crystal  symmetry  system  theory  remark  work function [eV]
La3PAs2(010) slab  Immm  slab thickness = 12.1 Å  WC  -  3.5
Hf3Al2(100) slab  P42/mnm  slab thickness = 15.0 Å  hybrid DFT (HSE06)  -  3.8
V5Cr3  P4/mmm  (110) surface, 4.1 Å film  DFT (PBEsol)  -  4.7
RuCo2Ni(11-20) slab  R3m  slab thickness = 6.3 Å  DFT (r2SCAN)  doubtful  4.5
OsSbTe  P21/c  (110) surface, 8.9 Å film  DFT (r2SCAN)  -  4.7
WRh3(100) slab  Pmmn  slab thickness = 8.6 Å  HISS  -  5.2
BaIr4Ge6(001) slab  I-42m  slab thickness = 9.0 Å  hybrid DFT (HSE06)  -  4.1
TiNbVIr  -  (110) film, about 13 Å thick  optB88-vdW  -  4.7
Ta5W4Cu(110) slab  P4/mmm  slab thickness = 9.1 Å  hybrid DFT (HSE06)  -  4.9
CaAuBi2(101) slab  P4/nmm  slab thickness = 12.6 Å  DFT (r2SCAN)  -  4.1
NbMo2SSe5  -  2D sheet  DFT (PBEsol)  -  5.5
MgNi2Ga(110) slab  P4/mmm  slab thickness = 4.1 Å  HISS+SOC  -  4.3
Pd7ZnSb2As2(100) slab  I4/mmm  slab thickness = 8.0 Å  DFT (PBEsol)  -  4.6
Mg4NiAu2(10-10) slab  R-3m  slab thickness = 3.9 Å  DFT (PBEsol)  -  3.6
Y2Ge3(001) slab  Immm  slab thickness = 8.3 Å  DFT (PBEsol)  -  2.4
Sc3As2  Pnma  (010) surface, 3.9 Å film  DFT (r2SCAN)  -  3.4